Computed values

Ni2GaSb(100) surface (No. 31) (5.5 Å thick layer) was studied in GGA-PBEsol, where its surface energy per unit area equals 1.40 J/m2.

Within r²SCAN, LaYO3 (No. 164) is found to have a lattice constant a of 3.806 Å, a c of 11.93 Å, a crystallographic density Dx of 6.121 g cm⁻³, an average distance from each atom to its closest neighbor of 2.356 Å and a minimum nearest-neighbour distance of 2.264 Å.

CdZnW2O8 (No. 3) was studied in GGA-PBE, where its polycrystalline shear modulus in the Voigt-Reuss-Hill approximation equals 22.67 GPa and its Hill-averaged Young's modulus equals 63.42 GPa.

A (110) film of LiZnP (with a thickness of about 8 Å) was studied in HSE06@PBE, where its calculated smallest direct gap equals 2.286 eV.

CoNiZr2O6 (No. 146) was studied in LDA, where its net magnetic moment μ equals 0.50 Bohr magnetons per atom.

Within GGA-PBE, GaAl2P3 (No. 1) is found to have a lattice constant a of 3.886 Å, a lattice parameter b of 6.387 Å and a c of 10.27 Å.

Within GGA-PBE, MgZnO2(11-20) surface (No. 156) (9.8 Å thick layer) (remark: doubtful: it includes the strain energy of another functional's geometry) is found to have a surface energy per unit area of 1.30 J/m2.

Within LDA, the (11-20) surface of InBNSb (R3m) (9.0 Å film) is found to have a vacuum work function of 4.58 eV.